Simulation summary

| Compound | Space group | Theory | Distance between the nearest magnesium and silver atoms [Å] | Distance between the nearest yttrium and silver atoms [Å] | Distance between the nearest yttrium and indium atoms [Å] |
|---|---|---|---|---|---|
| Y-Mg-Ag-In compound YMgAgIn | F-43m, #216 | r²SCAN | 3.08 | 3.08 | 3.08 |